Computed values

Task: estimate the PBEsol ΔSCF on r²SCAN+rVV10 geometries result for a Si atom (in ClSi; bonded to Cl, and to 2 O of the surface) of reacted SiCl2 (split into ClSi (on Hf and O) and Cl (on Hf)) on hydroxylated monoclinic HfO2(-111), with 2.3 terminal OH and 2.3 bridging OH per nm² (coverage 0.76 per nm²) (remark: not checked against measurements; other products may be lower).
Answer: Si 2p3/2 CLS relative to Si coordinated to 2 Cl in an isolated SiCl2 molecule -2.62 eV

Task: estimate the r²SCAN ΔSCF on r²SCAN+rVV10 geometries result for a Si atom (in C6H18N3Si; bonded to 3 N, and to O of the surface) of the adsorbed product of the step O-H* + SiH(NMe2)3 → O-Si(NMe2)3* + H2 on α-cristobalite SiO2 (101) with silanol number α_OH = 4.9 nm⁻² (single silanols) (surface coverage 0.61 nm⁻²) (remark: not checked against measurements; the product may have lower forms).
Answer: core-level Si 2p3/2 binding-energy shift (relative to Si bonded to H and 3 N in gaseous SiH(NMe2)3) 0.88 eV, initial-state part of the Si 2p3/2 shift (relative to Si bonded to H and 3 N in gaseous SiH(NMe2)3) 1.40 eV and final-state (screening) part of the Si 2p3/2 shift (relative to Si bonded to H and 3 N in gaseous SiH(NMe2)3) -0.52 eV

Task: estimate the r²SCAN ΔSCF on r²SCAN+rVV10 geometries result for a Si atom (bonded to 3 Cl and Si) of intact adsorbed Si2Cl6 on am-Al2O3 with a surface OH concentration of 7.2 per nm² (surface coverage 0.90 nm⁻²) (remark: not checked against measurements; one small patch, and a learned potential made the glass; the surface is metastable, as it has a lower form; a bond of the surface opens).
Answer: Si 2p3/2 binding energy shift relative to Si bonded to 3 Cl and Si in gas-phase Si2Cl6 -1.57 eV, initial-state Si 2p3/2 binding energy shift with respect to Si bound to 3 Cl and another Si in gaseous Si2Cl6 -0.72 eV and ΔBE_final-state(Si 2p3/2) vs. Si bonded to 3 Cl and Si in Si2Cl6(g) -0.85 eV

Task: estimate the r²SCAN ΔSCF on r²SCAN+rVV10 geometries result for a Si atom (in SiH2; bonded to 2 H, and to 2 O of the surface) of the adsorbed product of the step O-H* + O-SiH3* → (O)2SiH2* + H2 (earlier: SiH3(NiPr2) binds at O-H and loses NiPr2 as HNiPr2) on amorphous InGaZnO4 with 6.9 OH per nm² (coverage 0.86 per nm²) (remark: not checked against measurements; one small patch, and a learned potential made the glass; the surface is metastable, as it has a lower form; the product may have lower forms).
Answer: Si 2p3/2 BE shift from the gas-phase SiH3(NiPr2) value for Si with bonds to 3 H and N -0.37 eV, initial-state part of the Si 2p3/2 shift (relative to Si bonded to 3 H and N in gaseous SiH3(NiPr2)) 0.36 eV and final-state (screening) part of the Si 2p3/2 shift (relative to Si bonded to 3 H and N in gaseous SiH3(NiPr2)) -0.73 eV

Task: estimate the r²SCAN ΔSCF on r²SCAN+rVV10 geometries result for a Si atom (in F3Si; bonded to 3 F, and to N of the surface) of reacted SiF4 (split into F3Si (on N) and F (on Si)) on amorphous Si3N4 with 4.3 NH2 and 4.3 NH per nm² (coverage 0.86 per nm²) (remark: not checked against measurements; one small patch, and a learned potential made the glass; the surface is metastable, as it has a lower form; other products may be lower).
Answer: Si 2p3/2 CLS relative to Si coordinated to 4 F in an isolated SiF4 molecule -3.95 eV, initial-state contribution to the silicon 2p3/2 chemical shift from silicon with 4 bonded fluorine neighbours in SiF4 vapour -2.15 eV and screening contribution to the Si 2p3/2 binding energy shift with respect to Si bound to 4 F atoms in gaseous SiF4 -1.80 eV

Task: estimate the RPBE ΔSCF on r²SCAN+rVV10 geometries result for a Si atom (in Cl2Si; bonded to 2 Cl, and to O and Ru of the surface) of reacted SiCl4 (split into Cl2Si (on O and Ru) and 2 × Cl (on Ru)) on Ru(0001) with a quarter monolayer of atomic oxygen adsorbed at hcp hollows in a (2×2) arrangement (surface coverage 0.99 nm⁻²) (remark: not checked against measurements; other products may be lower).
Answer: silicon 2p3/2 core-electron binding energy shift (ΔCEBE) from Si bonded to 4 Cl in gaseous SiCl4, after addition of the work function of the surface without adsorbate -4.12 eV

Task: estimate the PBEsol ΔSCF on r²SCAN+rVV10 geometries result for a Si atom (in C3H9Si; bonded to 3 C, and to 3 Mo of the surface) of the adsorbed product of the step SiHMe3 → SiMe3* + H* on adsorbate-free Mo (110) facet (surface coverage 0.89 nm⁻²) (remark: not checked against measurements; the product may have lower forms).
Answer: core-level Si 2p3/2 binding-energy shift (relative to Si bonded to H and 3 C in gaseous SiHMe3, after adding the adsorbate-free surface's work function) -1.38 eV

Task: estimate the PBEsol ΔSCF on r²SCAN+rVV10 geometries result for a Si atom (in F2Si; bonded to 2 F, and to 2 Si of the surface) of reacted SiF2 (inserted into a surface Si-Si bond) on Si(100)-(2×1), with one H on each dimer atom (coverage 0.85 per nm²) (remark: not checked against measurements; other products may be lower).
Answer: Si 2p3/2 CLS relative to Si coordinated to 2 F in an isolated SiF2 molecule -4.00 eV